Si(100)-(2×1):NH₂,H (1 NH₂ + 1 H per dimer, all NH₂ on one side of the row), reaction N-H* + BCl3 → N-BCl2* + HCl (first ligand exchange), 1.18 nm² surface cell | rev-vdW-DF2//r2SCAN+rVV10 (remark: not checked against measurements) | adsorption energy prior to reaction (negative values indicate binding) -1.48 eV | reaction energy from separated reactants to separated products -0.63 eV | reaction energy from isolated reactants to adsorbed products (before desorption) -1.46 eV | volatile by-product desorption energy 0.82 eV
α-cristobalite SiO2(101) with 4.9 single silanols per nm², reaction O-SiH2(NHtBu)* + H2O → O-SiH2(OH)* + tBuNH2 (co-reactant's ligand exchange; following O-H* + SiH2(NHtBu)2 → O-SiH2(NHtBu)* + tBuNH2; the grafted Si is bonded to one O of the surface), 1.63 nm² cell | rev-vdW-DF2//r2SCAN+rVV10 (remark: not checked against measurements) | adsorption energy prior to reaction, negative for binding -0.72 eV | reaction energy from separated reactants to separated products -0.31 eV | reaction energy from separated reactants to adsorbed products, before desorption -1.19 eV | energy of desorption of the gaseous product 0.89 eV
otherwise H-saturated Si(001)(2×1), reaction Si3H8(g) → SiH(SiH3)2* + H* (dissociative adsorption; SiH(SiH3)2 goes to the Ge atom and H to the Si atom) at the two atoms of one dimer (bare Si and bare Ge), surface cell area 2.36 nm² | rev-vdW-DF2//r2SCAN+rVV10 (remark: not checked against measurements) | adsorption energy prior to reaction, negative for binding -0.60 eV | E_rxn (product vs. separated reactants) -2.15 eV
otherwise H-saturated Ge(001)(2×1), reaction AsH3(g) → AsH2* + H* (dissociative adsorption) at the two atoms of one dimer (bare Ge and bare Ge), surface cell area 2.56 nm² | RPBE//r2SCAN+rVV10 (remark: not checked against measurements) | adsorption energy prior to reaction, negative for binding -0.22 eV | E_rxn (product vs. separated reactants) -1.18 eV
4H-polytype SiC(0001) covered by H, reaction CH4(g) + H* → CH3* + H2(g) (exchange with a surface group; the two bonds swap partners) at a surface Si atom, surface cell area 0.98 nm² | HSE06-D3(BJ)//r2SCAN+rVV10 (remark: not checked against measurements) | adsorption energy prior to reaction, negative for binding -0.12 eV | reaction energy from separated reactants to separated products 0.16 eV | reaction energy from separated reactants to adsorbed products, before desorption 0.11 eV | energy of desorption of the gaseous product 0.05 eV